DFT results

The etch step (*N)2(*NH)SiF + HF(g) + HF(g) → (*N)2SiF2 + *NH2 + HF(g) (HF breaking the Si-N back bond (to *NH), with a second HF as the proton's relay) on a-Si₃N₄ surface model with 4.3 NH₂ sites and 4.3 NH sites per nm² (cleavage of the 1.70 Å bond of the Si initially coordinated by F at 1.61 Å and N at 1.70, 1.78 and 1.82 Å, cell area 1.16 nm²) was studied in r²SCAN+rVV10 (remark: a proton is already shared or passed in the adsorbed state; one patch of a glass that a learned potential made; one site of one small amorphous model; the surface is metastable, as it has a lower form), where its ZPE correction to the coadsorption energy of both molecules before reaction equals 0.17 eV.
The etch step *Mg + *OH + HF(g) + NH3(g) → *Mg-F + H2O(g) + NH3(g) (HF turning OH into H2O, with NH3 as the proton's relay) on hydroxylated MgO(111) slab bearing 13.1 bridging OH per nm² (periodic slab with a lateral area of 0.91 nm²) was studied in r²SCAN+rVV10, where its ZPE correction to the coadsorption energy of both molecules before reaction equals 0.15 eV.